LAK on r2SCAN geometries predicts that an O atom (bonded to 3 Ga; 3.34 Å from the defect) at an O vacancy with one H 2.9 Å away (charge -1; as H on metal; the missing O was bonded to 4 Ga; the metals nearest to the vacant site are Ga at 1.4 Å, Ga at 1.5 Å, Ga at 2.4 Å, Ga at 3.5 Å and Ga at 3.8 Å) in amorphous indium gallium oxide with an atomic In:Ga ratio of 1:5 (remark: such values missed their lab check; a learned potential made the glass; metals trap two of the electrons, and in HSE06 such forms are almost never as stable as charge +1) has a ¹⁷O quadrupole coupling constant (C_Q) of 6.36 MHz.
HSE06 on r2SCAN geometries gives an O atom (neighbours Zn at 1.97 Å (which has 3 O), Zn at 2.13 Å (5 O), Zn at 2.13 Å (4 O), In at 2.17 Å (6 O), Zn at 2.50 Å (5 O); 2.51 Å from the defect) at an O vacancy with one H 2.3 Å away (charge -1; as H on metal; the missing O was bonded to 1 In and 3 Zn; the metals nearest to the vacant site are In at 1.5 Å, Zn at 1.7 Å, Zn at 1.9 Å, Zn at 2.4 Å and Zn at 3.4 Å) in amorphous In-Zn oxide (In:Zn = 1:1) (remark: such values missed their lab check; a learned potential made the glass; it may ionize in a larger cell; metals trap two of the electrons, and in HSE06 such forms are almost never as stable as charge +1) a ¹⁷O quadrupole coupling constant (C_Q) of -2.49 MHz and a ηQ of 0.85.
r²SCAN predicts that an O atom (bonded to 3 Ga; 2.76 Å from the defect) at interstitial H (charge -1; as H on metal; nearest metals Ga at 1.5 Å, Ga at 2.5 Å, Ga at 2.8 Å, Ga at 3.2 Å and Ga at 3.4 Å) in Ga2O3 in the amorphous state (remark: such values missed their lab check; a learned potential made the glass; usually not the lowest form at this charge) has a ¹⁷O quadrupole coupling constant (C_Q) of 6.82 MHz and a ηQ of 0.45.
r²SCAN predicts that an O atom (bonded to 1 In and 2 Ga; 3.15 Å from the defect) at an O vacancy holding two H (charge +2; as one H on metal and a hydroxyl; the missing O was bonded to 2 Ga and 1 Zn; nearest metals Ga at 1.8 Å, Ga at 1.9 Å, Zn at 2.6 Å, Ga at 2.9 Å and Ga at 3.7 Å) in a-InGaZnO (In:Ga:Zn = 1:4:1) (remark: such values missed their lab check; a learned potential made the glass) has a ¹⁷O quadrupole coupling constant (C_Q) of 4.11 MHz and a ηQ of 0.39.